Computed values

Task: estimate the PBEsol result for Y<sub>2</sub>Zn<sub>4</sub>AlGa<sub>3</sub> (C222).
Answer: ΔH<sub>f</sub> -0.4 eV/atom

Task: estimate the r²SCAN result for LiTlI<sub>2</sub> (Cmcm).
Answer: ΔH<sub>f</sub> -1.2 eV/atom

Q: What does r²SCAN-L give for Pt<sub>3</sub>Zn (I4/mmm)?
A: The ΔH<sub>f</sub> is -0.3 eV/atom.

Q: What does PBEsol give for sodium bismuth fluoride (#141)?
A: The ΔH<sub>f</sub> is -2.6 eV/atom.

Q: What does r²SCAN+D3(BJ) give for Mg2SnO4 (Cmc21) (remark: doubtful: it includes the strain energy of another functional's geometry)?
A: The ΔH<sub>f</sub> is -2.5 eV/atom.

Q: What does HSE06 give for Rb<sub>2</sub>LiZrOF<sub>5</sub> (I4mm)?
A: The ΔH<sub>f</sub> is -3.3 eV/atom.

Task: estimate the PET-OMAD-S (machine-learned potential) result for LiPtGa<sub>2</sub> (Fm-3m).
Answer: ΔH<sub>f</sub> -0.6 eV/atom

Task: estimate the PET-OMat-S (machine-learned potential) result for ZrRuSe (F-43m).
Answer: ΔH<sub>f</sub> -0.6 eV/atom

Task: estimate the PBEsol result for Mg4S3O5 (R3).
Answer: ΔH<sub>f</sub> -1.5 eV/atom

Task: estimate the OFR2 result for TiPt<sub>5</sub>P (P4/mmm).
Answer: ΔH<sub>f</sub> -0.7 eV/atom

Task: estimate the MACE-MPA-0 (machine-learned potential) result for Ru<sub>4</sub>CuPtAl<sub>6</sub> (C2/m).
Answer: ΔH<sub>f</sub> -0.7 eV/atom

Task: estimate the HSE06 result for Sr2LaNbO6 (C2/m).
Answer: ΔH<sub>f</sub> -3.1 eV/atom

Experiment gives BaSiF6 (R-3m) a formation enthalpy of -2894 kJ/mol (298 K).
Q: What does LDA give for BaSiF<sub>6</sub> (Fm-3m)?
A: The ΔH<sub>f</sub> is -3.7 eV/atom.

Q: What does r²SCAN give for AcInSe<sub>2</sub> (P2<sub>1</sub>/m)?
A: The ΔH<sub>f</sub> is -1.6 eV/atom.

Q: What does r²SCAN give for RbMgBiBr6 (P312)?
A: The ΔH<sub>f</sub> is -1.5 eV/atom.

Task: estimate the r²SCAN+SOC result for La<sub>2</sub>PdIrIn<sub>4</sub> (Amm2) (remark: doubtful: it includes the strain energy of another functional's geometry).
Answer: ΔH<sub>f</sub> -0.7 eV/atom

Q: What does r²SCAN give for Zr<sub>4</sub>Al<sub>5</sub>B<sub>3</sub> (P-6m2)?
A: The ΔH<sub>f</sub> is -0.4 eV/atom.

Q: What does LDA give for ZrMo<sub>3</sub>CN<sub>3</sub> (Amm2) (remark: doubtful: it includes the strain energy of another functional's geometry)?
A: The ΔH<sub>f</sub> is -0.8 eV/atom.

Task: estimate the LAK result for Y<sub>2</sub>CuAu (Fm-3m) (remark: doubtful: it includes the strain energy of another functional's geometry).
Answer: ΔH<sub>f</sub> -0.5 eV/atom

Task: estimate the HSE06 result for ZrNiGeSi (Pmn21).
Answer: ΔH<sub>f</sub> -0.6 eV/atom

Task: estimate the LDA result for YAgS2 (P-3m1).
Answer: ΔH<sub>f</sub> -1.4 eV/atom

Q: What does optB88-vdW give for ZrMo2Te6 (P-31m)?
A: The ΔH<sub>f</sub> is -0.3 eV/atom.

Q: What does RPA@r²SCAN give for L11 PtCu?
A: The ΔH<sub>f</sub> is -0.2 eV/atom.

Task: estimate the PET-MAD-S 1.6 (machine-learned potential) result for Ga<sub>4</sub>PSb<sub>3</sub> (R3m).
Answer: ΔH<sub>f</sub> -0.2 eV/atom

Q: What does r²SCAN give for Nb2WMoC4 (Cm)?
A: The ΔH<sub>f</sub> is -0.2 eV/atom.

Q: What does PET-OMAD-S (machine-learned potential) give for Mg<sub>2</sub>CdZnTe<sub>4</sub> (Pmm2)?
A: The ΔH<sub>f</sub> is -0.6 eV/atom.

Task: estimate the r²SCAN result for GaAl<sub>3</sub>N<sub>2</sub>P<sub>2</sub> (Pm).
Answer: ΔH<sub>f</sub> -0.9 eV/atom

Task: estimate the r²SCAN+D3(BJ)-ATM result for FrAgCu<sub>2</sub>Te<sub>2</sub> (C2/m).
Answer: ΔH<sub>f</sub> -0.3 eV/atom

Q: What does r²SCAN+D3(BJ)-ATM give for Mg<sub>3</sub>HfZrTiN<sub>6</sub> (C2) (remark: doubtful: it includes the strain energy of another functional's geometry)?
A: The ΔH<sub>f</sub> is -1.6 eV/atom.

Q: What does r²SCAN give for Ta<sub>5</sub>NbN<sub>6</sub> (P-6)?
A: The ΔH<sub>f</sub> is -1.4 eV/atom.

Task: estimate the vdW-DF-cx result for BaPtS6 (P-1) (remark: doubtful: it includes the strain energy of another functional's geometry).
Answer: ΔH<sub>f</sub> -0.7 eV/atom

Task: estimate the r²SCAN result for ZnSbTe (Pmn2<sub>1</sub>).
Answer: ΔH<sub>f</sub> 0.0 eV/atom